intermetallic PdAu₈ (110) surface (I4/mmm), 18.2 Å thick film
functional: HSE06
work function: 5.1 eV

intermetallic W₂Mo, film, in (101) orientation,, ~12 Å thick ({310} of the parent cubic lattice)
functional: r²SCAN
work function: 4.1 eV

intermetallic Mo₂Ru₃Ni (112̄0) surface (P6̄m2), 8.2 Å thick film
functional: PBEsol
work function: 4.3 eV

NaCrF₆ (sodium chromium fluoride) (Fm3̄m), (001) surface plane, 12.2 Å thick film
functional: r²SCAN
remark: doubtful: the run may have ended in a false, metastable or unconverged electronic or spin state
work function: 8.1 eV

NbW8, (100) film, about 10 Å thick, with Ta for the outermost W
functional: HSE06
work function: 4.3 eV

MoRu6Al5 (Immm), (001) surface, 6.3 Å film
functional: PBEsol
work function: 4.7 eV

TaNb3Ru4 (P4/mmm), (110) surface, 10.7 Å film
functional: HSE06
work function: 4.6 eV

intermetallic AuAg₄, film, in (101̄1) orientation,, around 10 Å thick, {733} surface in the parent cubic setting, substitutional In on the outermost Ag sites
functional: HSE06
work function: 4.2 eV